DFT results

amorphous WO3 with 4.1 OH per nm² (a model of tungsten's native oxide), reaction O-[C3H9Si]* + MoCl5 → O-MoCl4* + [C3H9Si]Cl at a full inhibitor layer of (dimethylamino)trimethylsilane (bound by SiMe3(NMe2) + H* → SiC3H9* + C2H7N; 2.7 per nm²), 1.46 nm² cell, gas at 10 Pa / transition-state theory on r²SCAN+rVV10 (remark: not checked against measurements; a surface atom is drawn up, over an unknown barrier; an unconfirmed saddle; one patch of a glass that a learned potential made; with estimated vibrations) / log10(ν / s⁻¹) of the reaction out of the adsorbed state at 400 °C 11.1 / log10 of the forward rate constant from the adsorbed state (s⁻¹) at 400 °C -6.4
non-crystalline SiO₂ with 4.1 surface OH groups per square nanometer, reaction O-[C4H12NSi]* + Ru(EtCp)2 → O-Ru(EtCp)* + [C4H12NSi]EtCp (Ru(EtCp)2 = bis(ethylcyclopentadienyl)ruthenium) at a full inhibitor layer of bis(dimethylamino)dimethylsilane (bound by SiMe2(NMe2)2 + H* → SiC4H12N* + C2H7N; 2.1 per nm²), less one molecule per cell,, lateral cell area 1.45 nm², under 10 Pa of gas / transition-state theory on r²SCAN+rVV10 (remark: not checked against measurements; a higher saddle may lie on the way; an unconfirmed saddle; one patch of a glass that a learned potential made; the reference layer relaxed to a lower form; the slab has a lower form; with estimated vibrations) / log10(ν / s⁻¹) of the reaction out of the adsorbed state at 250 °C 11.1 / log10 of the forward rate constant from the adsorbed state (s⁻¹) at 250 °C -27.6
bare Cu(111) surface, reaction Ru(EtCp)2 → Ru(EtCp)* + EtCp* (Ru(EtCp)2 = bis(ethylcyclopentadienyl)ruthenium) at a full inhibitor layer of butylphosphonic acid (bound by BuPO3H2 → PC4H10O3* + ½ H2; 5.4 per nm²), lateral cell area 1.48 nm², under 10 Pa of gas / transition-state theory on r²SCAN+rVV10 (remark: not checked against measurements; a surface atom is drawn up, over an unknown barrier; from a constrained structure, not a true saddle; with estimated vibrations) / log10(ν / s⁻¹) of the reaction out of the adsorbed state at 250 °C 13.9 / log10 of the forward rate constant from the adsorbed state (s⁻¹) at 250 °C -31.8
bare W(110) surface, reaction [S]* + Hf(OtBu)4 → OtBu* + [S]Hf(OtBu)3* (Hf(OtBu)4 = tetrakis(tert-butoxo)hafnium) at a full inhibitor layer of butanethiol (bound by BuSH → C4H9* + S* + ½ H2; 2.7 per nm²), lateral cell area 1.48 nm², under 10 Pa of gas / transition-state theory on r²SCAN+rVV10 (remark: not checked against measurements; with estimated vibrations) / log10(ν / s⁻¹) of the reaction out of the adsorbed state at 250 °C 9.7 / log10 of the forward rate constant from the adsorbed state (s⁻¹) at 250 °C -15.4
amorphous Si₃N₄ with 4.3 NH₂ and 4.3 NH per 100 Å² of surface, reaction N-[C3H7Cl2Si]* + MoO2Cl2 → N-MoOCl2(O[C3H7Cl2Si])* at a full inhibitor layer of trichloro(propyl)silane (bound by Si(nPr)Cl3 + H* → SiC3H7Cl2* + HCl; 2.6 per nm²), less one molecule per cell,, lateral cell area 1.16 nm², under 10 Pa of gas / transition-state theory on r²SCAN+rVV10 (remark: not checked against measurements; an unconfirmed saddle; its edge-sharing tetrahedra may be unusually reactive; one patch of a glass that a learned potential made; the slab has a lower form; with estimated vibrations) / log10(ν / s⁻¹) of the reaction out of the adsorbed state at 400 °C 12.4 / log10 of the forward rate constant from the adsorbed state (s⁻¹) at 400 °C -2.6
monoclinic ZrO₂(-111), hydroxylated (4.5 bridging OH per nm²), reaction O-H* + Ru(EtCp)2 → O-Ru(EtCp)* + EtCpH (Ru(EtCp)2 = bis(ethylcyclopentadienyl)ruthenium) at a full inhibitor layer of butylphosphonic acid (bound by BuPO3H2 + OH* → PC4H10O3* + H2O; 4.5 per nm²), less one molecule per cell,, lateral cell area 1.33 nm², under 10 Pa of gas / transition-state theory on r²SCAN+rVV10 (remark: not checked against measurements; from a constrained structure, not a true saddle; the reference layer relaxed to a lower form; with estimated vibrations) / log10(ν / s⁻¹) of the reaction out of the adsorbed state at 250 °C 12.5 / log10 of the forward rate constant from the adsorbed state (s⁻¹) at 250 °C -38.8
wurtzite-type CoO(0001) surface with a bridging OH coverage of 5.7 nm⁻² (model of the native oxide of Co), reaction MoCl5 → MoCl4* + Cl* at a full inhibitor layer of acetylacetone (enol) (bound by Hacac + OH* → C5H7O2* + H2O; 2.8 per nm²), less one molecule per cell,, lateral cell area 1.40 nm², under 10 Pa of gas / transition-state theory on r²SCAN+rVV10 (remark: not checked against measurements; with estimated vibrations) / log10(ν / s⁻¹) of the reaction out of the adsorbed state at 400 °C 13.2 / log10 of the forward rate constant from the adsorbed state (s⁻¹) at 400 °C 4.1
bare Co(0001) surface, reaction Hf(NMe2)4 → Hf(NMe2)3* + NMe2* (Hf(NMe2)4 = tetrakis(dimethylamido)hafnium) at a full inhibitor layer of 3-hexyne (bound by hexyne → C6H9* + ½ H2; 3.4 per nm²), lateral cell area 1.47 nm², under 10 Pa of gas / transition-state theory on r²SCAN+rVV10 (remark: not checked against measurements; from a constrained structure, not a true saddle; with estimated vibrations) / log10(ν / s⁻¹) of the reaction out of the adsorbed state at 250 °C 9.9 / log10 of the forward rate constant from the adsorbed state (s⁻¹) at 250 °C -24.0
amorphous Al2O3 with 7.2 OH per nm², reaction MoCl5 → MoCl4* + Cl* at a full inhibitor layer of dichlorodimethylsilane (bound by SiMe2Cl2 + H* → SiC2H6Cl* + HCl; 3.6 per nm²), less one molecule per cell,, 1.11 nm² cell, gas at 10 Pa / transition-state theory on r²SCAN+rVV10 (remark: not checked against measurements; one patch of a glass that a learned potential made; the slab has a lower form; with estimated vibrations) / log10(ν / s⁻¹) of the reaction out of the adsorbed state at 400 °C 10.3 / log10 of the forward rate constant from the adsorbed state (s⁻¹) at 400 °C 0.9
bare Ru(0001) surface, reaction Hf(NMe2)4 → Hf(NMe2)3* + NMe2* (Hf(NMe2)4 = tetrakis(dimethylamido)hafnium) at a full inhibitor layer of benzotriazole (bound by benzotriazole → C6H5N3*; 1.9 per nm²), lateral cell area 1.57 nm², under 10 Pa of gas / transition-state theory on r²SCAN+rVV10 (remark: not checked against measurements; an unconfirmed saddle; with estimated vibrations) / log10(ν / s⁻¹) of the reaction out of the adsorbed state at 250 °C 13.1 / log10 of the forward rate constant from the adsorbed state (s⁻¹) at 250 °C 6.8
bare Mo(110) surface, reaction [C4H10N]* + MoO2Cl2 → Cl* + [C4H10N]MoO2Cl* at a full inhibitor layer of butylamine (bound by BuNH2 → C4H10N* + ½ H2; 5.9 per nm²), less one molecule per cell,, lateral cell area 1.54 nm², under 10 Pa of gas / transition-state theory on r²SCAN+rVV10 (remark: not checked against measurements; from a constrained structure, not a true saddle; the adsorbed precursor is ionized, so this holds only at about one per cell; the top may be a constrained point on the way into the layer; with estimated vibrations) / log10(ν / s⁻¹) of the reaction out of the adsorbed state at 400 °C 12.2 / log10 of the forward rate constant from the adsorbed state (s⁻¹) at 400 °C 7.6
bare TiN(100) surface, reaction Hf(NMe2)4 → Hf(NMe2)3* + NMe2* (Hf(NMe2)4 = tetrakis(dimethylamido)hafnium), lateral cell area 1.16 nm², under 10 Pa of gas / transition-state theory on r²SCAN+rVV10 (remark: this method missed its lab check on sticking probabilities; crowded by its periodic images; with estimated vibrations) / log10(ν / s⁻¹) of the reaction out of the adsorbed state at 250 °C 12.3 / log10 of the forward rate constant from the adsorbed state (s⁻¹) at 250 °C 0.9
non-crystalline Ta₂O₅ with 4.7 surface OH groups per square nanometer, reaction HfCl4 → HfCl3* + Cl*, lateral cell area 1.27 nm², under 10 Pa of gas / transition-state theory on r²SCAN+rVV10 (remark: this method missed its lab check on sticking probabilities; an unconfirmed saddle; one patch of a glass that a learned potential made; the slab has a lower form; with estimated vibrations) / log10(ν / s⁻¹) of the reaction out of the adsorbed state at 250 °C 13.5 / log10 of the forward rate constant from the adsorbed state (s⁻¹) at 250 °C 7.9
amorphous MoO₃, OH coverage 4.1 nm⁻² (native MoOx model), reaction Ru(acac)2(CO)2 → Ru(acac)2(CO)* + CO (Ru(acac)2(CO)2 = bis(acetylacetonato)dicarbonylruthenium), lateral cell area 1.46 nm², under 10 Pa of gas / transition-state theory on r²SCAN+rVV10 (remark: this method missed its lab check on sticking probabilities; an upper limit; from a constrained structure, not a true saddle; its electronic state is in doubt; one patch of a glass that a learned potential made; with estimated vibrations) / log10(ν / s⁻¹) of the reaction out of the adsorbed state at 250 °C 11.4 / log10 of the forward rate constant from the adsorbed state (s⁻¹) at 250 °C -7.7
non-crystalline HfO₂ with 6.7 surface OH groups per square nanometer, reaction HfCl4 → HfCl3* + Cl*, lateral cell area 1.19 nm², under 10 Pa of gas / transition-state theory on r²SCAN+rVV10 (remark: this method missed its lab check on sticking probabilities; one patch of a glass that a learned potential made) / log10(ν / s⁻¹) of the reaction out of the adsorbed state at 250 °C 12.1 / log10 of the forward rate constant from the adsorbed state (s⁻¹) at 250 °C 6.2